Simulation summary

Compound; Space group; Method; Valence spin splitting [meV]; Valence spin splitting coefficient α [eV Å]; Conduction spin splitting [meV]; Conduction spin splitting coefficient α [eV Å]
Li2CaThS4; P2/m; r²SCAN + spin-orbit coupling; 0.00; 0.00; 0.00; 0.00